Relaxed structures from a DFT study of the etch step (*Si)2SiBr2 + H(g) → (*Si)SiHBr2 + *Si• (H• breaking the Si-Si back bond; once the site has reacted with 1 Br2) on Si(100)-(2×1), with one Br on each dimer atom

They can include metastable forms and reference structures, such as a clean host or a free molecule. Learned potentials proposed many of the starting structures, and made any amorphous part.

A slab (Br10H17Si56), relaxed in r2SCAN+rVV10 with the first 32 atoms held:
83
Lattice="10.8715 0 0 0 10.8715 0 0 0 25" pbc="T T F"
H 0.806 0.806 6.004
H 6.24 0.804 6
H 1.912 1.912 6.004
H 7.349 1.914 6
H 3.524 3.524 6.004
H 8.958 3.522 6
H 4.63 4.63 6.004
H 10.067 4.632 6
H 0.804 6.24 6
H 6.242 6.242 6.004
H 1.914 7.349 6
H 7.348 7.348 6.004
H 3.522 8.958 6
H 8.959 8.959 6.004
H 4.632 10.067 6
H 10.066 10.066 6.004
Si 0 0 6.927
Si 5.436 0 6.927
Si 2.718 2.718 6.927
Si 8.154 2.718 6.927
Si 0 5.436 6.927
Si 5.436 5.436 6.927
Si 2.718 8.154 6.927
Si 8.154 8.154 6.927
Si 4.077 1.359 8.286
Si 9.513 1.359 8.286
Si 1.359 4.077 8.286
Si 6.795 4.077 8.286
Si 4.077 6.795 8.286
Si 9.513 6.795 8.286
Si 1.359 9.513 8.286
Si 6.795 9.513 8.286
Si 2.724 0.024 9.623
Si 8.129 0.016 9.635
Si 5.445 2.702 9.645
Si 10.861 2.74 9.635
Si 2.7 5.45 9.639
Si 0.034 8.106 9.633
Si 5.424 8.167 9.633
Si 8.158 5.426 9.669
Si 4.052 4.064 10.946
Si 9.503 9.476 10.889
Si 1.36 1.389 10.957
Si 6.731 6.775 10.992
Si 4.119 9.589 10.991
Si 6.789 1.365 11.064
Si 9.564 4.089 11.072
Si 1.383 6.781 11.083
Si 10.858 10.835 12.202
Si 2.696 2.762 12.326
Si 8.144 8.148 12.252
Si 2.767 8.245 12.318
Si 8.181 2.716 12.407
Si 5.337 5.399 12.354
Si 5.454 0.013 12.491
Si 0.056 5.403 12.528
Si 1.314 9.537 13.642
Si 9.48 1.186 13.651
Si 3.97 1.406 13.731
Si 6.809 4.132 13.686
Si 9.458 6.825 13.686
Si 4.177 6.988 13.695
Si 6.911 9.481 13.764
Si 1.405 3.971 13.892
Si 0.412 2.054 14.736
Si 2.17 0.43 14.914
Si 7.674 5.941 14.932
Si 6.024 7.698 14.949
Si 10.428 8.573 14.871
Si 5.366 2.828 14.96
Si 8.759 10.276 14.985
Br 2.583 6.955 15.331
Si 2.032 4.019 16.335
Br 4.587 4.533 16.308
Br 6.274 1.515 16.477
H 2.554 2.655 16.602
Br 10.611 2.837 16.813
Br 10.838 7.88 16.959
Br 2.574 10.746 17.033
Br 8.071 5.386 17.058
Br 5.542 8.249 17.056
Br 8.765 10.587 17.212
Br 1.911 5.082 18.328

A slab (Br10H17Si56, net moment 1 μB), relaxed in r2SCAN+rVV10 with the first 32 atoms held:
83
Lattice="10.8715 0 0 0 10.8715 0 0 0 25" pbc="T T F"
H 0.806 0.806 6.004
H 6.24 0.804 6
H 1.912 1.912 6.004
H 7.349 1.914 6
H 3.524 3.524 6.004
H 8.958 3.522 6
H 4.63 4.63 6.004
H 10.067 4.632 6
H 0.804 6.24 6
H 6.242 6.242 6.004
H 1.914 7.349 6
H 7.348 7.348 6.004
H 3.522 8.958 6
H 8.959 8.959 6.004
H 4.632 10.067 6
H 10.066 10.066 6.004
Si 0 0 6.927
Si 5.436 0 6.927
Si 2.718 2.718 6.927
Si 8.154 2.718 6.927
Si 0 5.436 6.927
Si 5.436 5.436 6.927
Si 2.718 8.154 6.927
Si 8.154 8.154 6.927
Si 4.077 1.359 8.286
Si 9.513 1.359 8.286
Si 1.359 4.077 8.286
Si 6.795 4.077 8.286
Si 4.077 6.795 8.286
Si 9.513 6.795 8.286
Si 1.359 9.513 8.286
Si 6.795 9.513 8.286
Si 2.727 0.016 9.621
Si 8.13 0.017 9.638
Si 5.443 2.705 9.648
Si 10.862 2.735 9.636
Si 2.702 5.45 9.641
Si 0.035 8.107 9.638
Si 5.425 8.168 9.638
Si 8.157 5.422 9.678
Si 1.362 1.375 10.946
Si 9.504 9.477 10.89
Si 4.039 4.054 10.951
Si 6.727 6.773 10.999
Si 4.125 9.594 10.994
Si 6.792 1.37 11.063
Si 9.568 4.09 11.072
Si 1.384 6.778 11.083
Si 10.86 10.833 12.203
Si 2.665 2.762 12.322
Si 8.151 8.146 12.25
Si 2.774 8.25 12.319
Si 8.187 2.718 12.412
Si 5.327 5.387 12.359
Si 5.457 0.026 12.496
Si 0.076 5.38 12.526
Si 1.331 9.552 13.648
Si 9.513 1.208 13.664
Si 3.968 1.431 13.731
Si 6.807 4.133 13.692
Si 9.48 6.821 13.672
Si 4.192 6.999 13.699
Si 6.938 9.5 13.76
Si 1.475 4.033 13.917
Si 0.451 2.108 14.728
Si 2.179 0.454 14.921
Si 7.698 5.943 14.926
Si 6.059 7.71 14.937
Si 10.45 8.568 14.864
Si 5.35 2.86 14.984
Si 8.79 10.28 14.981
Br 2.631 6.962 15.342
Br 4.608 4.527 16.343
Br 6.305 1.498 16.429
Si 1.896 4.087 16.472
H 2.501 2.737 16.652
Br 10.573 2.77 16.829
Br 0.009 7.861 16.942
Br 8.118 5.397 17.044
Br 5.564 8.239 17.039
Br 2.587 10.76 17.033
Br 8.747 10.533 17.213
Br 1.921 5.024 18.554

A slab (Br10H17Si56, net moment 1 μB), relaxed in r2SCAN+rVV10 with the first 32 atoms held:
83
Lattice="10.8715 0 0 0 10.8715 0 0 0 25" pbc="T T F"
H 0.806 0.806 6.004
H 6.24 0.804 6
H 1.912 1.912 6.004
H 7.349 1.914 6
H 3.524 3.524 6.004
H 8.958 3.522 6
H 4.63 4.63 6.004
H 10.067 4.632 6
H 0.804 6.24 6
H 6.242 6.242 6.004
H 1.914 7.349 6
H 7.348 7.348 6.004
H 3.522 8.958 6
H 8.959 8.959 6.004
H 4.632 10.067 6
H 10.066 10.066 6.004
Si 0 0 6.927
Si 5.436 0 6.927
Si 2.718 2.718 6.927
Si 8.154 2.718 6.927
Si 0 5.436 6.927
Si 5.436 5.436 6.927
Si 2.718 8.154 6.927
Si 8.154 8.154 6.927
Si 4.077 1.359 8.286
Si 9.513 1.359 8.286
Si 1.359 4.077 8.286
Si 6.795 4.077 8.286
Si 4.077 6.795 8.286
Si 9.513 6.795 8.286
Si 1.359 9.513 8.286
Si 6.795 9.513 8.286
Si 8.136 0.011 9.639
Si 5.446 2.691 9.644
Si 10.866 2.732 9.643
Si 8.182 5.414 9.638
Si 2.691 5.457 9.639
Si 0.026 8.113 9.639
Si 5.415 8.178 9.635
Si 2.721 0.022 9.662
Si 4.063 4.078 10.922
Si 6.804 6.801 10.911
Si 9.516 9.491 10.91
Si 1.355 1.409 11.007
Si 4.07 9.529 11.043
Si 6.783 1.341 11.063
Si 9.531 4.064 11.055
Si 1.357 6.776 11.086
Si 5.436 5.431 12.204
Si 8.152 8.156 12.256
Si 10.859 10.832 12.254
Si 8.181 2.679 12.42
Si 2.72 2.815 12.36
Si 2.736 8.166 12.424
Si 10.863 5.406 12.493
Si 5.43 10.852 12.471
Si 6.79 4.148 13.605
Si 4.171 6.76 13.628
Si 9.496 1.189 13.714
Si 3.986 1.404 13.712
Si 9.447 6.843 13.724
Si 1.294 9.534 13.73
Si 6.846 9.426 13.756
Si 1.332 4.012 13.897
Si 2.196 0.476 14.932
Si 0.397 2.085 14.894
Si 5.335 2.895 14.898
Si 7.647 5.904 14.907
Si 5.945 7.598 14.905
Si 10.358 8.623 14.959
Si 8.641 10.274 15.013
H 10.754 5.648 15.822
Br 2.525 7.173 15.818
Si 1.313 5.277 15.926
Br 6.514 1.67 16.281
Br 4.334 4.292 16.305
Br 2.761 0.033 17.04
Br 10.491 2.327 16.968
Br 8.085 5.282 17
Br 5.52 8.103 17.039
Br 10.654 8.132 17.132
Br 8.347 10.366 17.242
Br 1.578 4.838 18.093

A slab (Br10H17Si56, net moment 1 μB), relaxed in r2SCAN+rVV10 with the first 32 atoms held:
83
Lattice="10.8715 0 0 0 10.8715 0 0 0 25" pbc="T T F"
H 0.806 0.806 6.004
H 6.24 0.804 6
H 1.912 1.912 6.004
H 7.349 1.914 6
H 3.524 3.524 6.004
H 8.958 3.522 6
H 4.63 4.63 6.004
H 10.067 4.632 6
H 0.804 6.24 6
H 6.242 6.242 6.004
H 1.914 7.349 6
H 7.348 7.348 6.004
H 3.522 8.958 6
H 8.959 8.959 6.004
H 4.632 10.067 6
H 10.066 10.066 6.004
Si 0 0 6.927
Si 5.436 0 6.927
Si 2.718 2.718 6.927
Si 8.154 2.718 6.927
Si 0 5.436 6.927
Si 5.436 5.436 6.927
Si 2.718 8.154 6.927
Si 8.154 8.154 6.927
Si 4.077 1.359 8.286
Si 9.513 1.359 8.286
Si 1.359 4.077 8.286
Si 6.795 4.077 8.286
Si 4.077 6.795 8.286
Si 9.513 6.795 8.286
Si 1.359 9.513 8.286
Si 6.795 9.513 8.286
Si 8.145 0.008 9.64
Si 5.458 2.689 9.646
Si 10.869 2.722 9.624
Si 2.693 5.472 9.632
Si 5.406 8.179 9.644
Si 8.147 5.428 9.65
Si 0.031 8.129 9.651
Si 2.739 10.859 9.653
Si 1.344 1.348 10.95
Si 4.05 4.075 10.898
Si 9.522 9.505 10.936
Si 9.53 4.064 11.008
Si 6.739 6.791 10.96
Si 6.798 1.33 11.067
Si 1.404 6.824 11.091
Si 4.095 9.535 11.083
Si 2.684 2.77 12.248
Si 8.114 8.175 12.239
Si 5.368 5.39 12.284
Si 0.027 10.83 12.296
Si 8.222 2.668 12.39
Si 10.87 5.432 12.393
Si 5.448 0.002 12.516
Si 2.782 8.188 12.515
Si 6.835 4.114 13.577
Si 9.47 6.86 13.613
Si 9.57 1.252 13.736
Si 3.983 1.486 13.688
Si 1.338 4.017 13.7
Si 4.176 6.733 13.824
Si 6.879 9.441 13.809
Si 1.361 9.592 13.83
H 1.142 6.736 14.583
Si 7.764 5.848 14.832
Si 0.459 2.217 14.94
Si 5.404 2.889 14.921
Si 10.372 8.597 14.896
Si 2.231 0.614 14.975
Si 6.09 7.557 15.003
Si 8.727 10.309 15.011
Si 2.381 6.346 15.302
Br 6.448 1.418 16.179
Br 2.91 8.254 16.399
Br 4.796 4.356 16.479
Br 8.368 5.016 16.799
Br 10.652 2.396 17.048
Br 1.678 5.061 16.966
Br 10.515 7.841 16.982
Br 2.882 0.579 17.115
Br 6.124 7.929 17.203
Br 8.634 10.497 17.252
